According to r2SCAN+D3(BJ), C10H6B2F4N4 [C2/m] (remark: doubtful) has a hole mass (harmonic mean over directions) of 2.271 m_e.
According to MS2, ScPd2Co [P4/mmm] has a density of states within about 0.2 eV of the Fermi level of 0.242 states/eV per atom, a mean Fermi velocity of 5.815 10⁵ m/s, a spin polarisation near the Fermi level of -46.08 % and a largest spin moment on one atom of 1.765 μB.